Simulation summary

| Formula | Case | Theory | Remark | Result |
|---|---|---|---|---|
| O-deficient site (V_O) with added N close to the a-La2O3/a-HfO2 interface | 0.5 Å deep in a-HfO2, measured from interface 1 | HISS | one site in one model; a lower structure may be missing; includes a wider rearrangement of the stack; not checked against measurements | binding energy (positive if bound) relative to a free N atom (charge +2 before and after) 1.90 eV; binding energy (positive if bound) relative to a free N atom (Fermi level at the VBM of amorphous La2O3) 8.63 eV |
| O-deficient site (V_O) with added N close to the a-Al2O3/a-InGaZn4O7 interface | 6.4 Å deep in a-InGaZn4O7, measured from interface 1 | HSE06 | one site in one model; a lower structure may be missing; the passivant doesn't stay bonded at the defect; a nearby site is lower; a lower state of another sort isn't counted; includes a wider rearrangement of the stack; not checked against measurements | binding energy (positive if bound) relative to a free N atom (Fermi level at the VBM of amorphous InGaZn4O7) 6.63 eV; binding energy (positive if bound) relative to a free N atom (Fermi level at mid-gap of amorphous InGaZn4O7) 2.92 eV |
| nitrogen-decorated oxygen vacancy close to the a-Al2O3/bixbyite-In2O3(001) interface | 1.2 Å deep in a-Al2O3, measured from interface 1 | HSE06 | one site in one model; a lower structure may be missing; the passivant doesn't stay bonded at the defect; includes a wider rearrangement of the stack; not checked against measurements | binding energy (positive if bound) relative to a free N atom (Fermi level at the VBM of bixbyite In2O3) 6.48 eV |